Simulation summary

Compound & System & Theory & Remark & Result \\
\hline
gas-phase ion-pair formation e⁻ + ScH(NEtMe)2 → ScH(NEtMe)⁻ (rearranged) + NEtMe⁺ (rearranged) + e⁻ & - & PBE0-D3(BJ)//ωB97X-D3(BJ) & not checked against measurements & minimum energy thermochemically required for the reaction at 0 K 8.37 eV \\
bare C54-TiSi2(001) & surface Ti atom (bonded to 8 Si, and to Cl of the adsorbate; level with the adsorbate-free surface's top heavy atom; one of 3 alike) beside reacted SiMeCl3 (split into CH3Cl2Si (on Si and Ti) and Cl (on Ti)), coverage 0.64 per nm² & RPBE ΔSCF on r2SCAN+rVV10 geometries & its lab check passed, but had no case like this; the thin slab distorts; the surface is metastable, as it has a lower form; its calibration, in a metal, may not carry over; other products may be lower & BE(Ti 2p3/2) relative to the Fermi edge with single-line experimental calibration 453.93 eV \\